{"formula": "TaRuCo", "sg": "P63/mmc", "case": "at 6 GPa", "xc": "r2SCAN", "theoretical VBM–CBM gap [eV]": 0.0}
{"formula": "Ti₂Ru₃Al", "sg": "P4/mmm", "xc": "PBEsol", "atomic volume [Å3/atom]": 14}